First-principles data

Q: What does r2SCAN meta-GGA give for Na2DyWO4(PO4) [Ibca]?
A: The conduction-band effective mass is 3.60 mₑ.

Q: What does r2SCAN+U give for K2PbNi(NO2)6 [Fm-3]?
A: The conduction-band effective mass is 6.00 mₑ.

Q: What does r2SCAN meta-GGA give for NdO2PmSe [P3m1]?
A: The conduction-band effective mass is 0.63 mₑ.

Q: What does r2SCAN+rVV10 give for C7H7N5O2S [P-1]?
A: The conduction-band effective mass is 7.20 mₑ.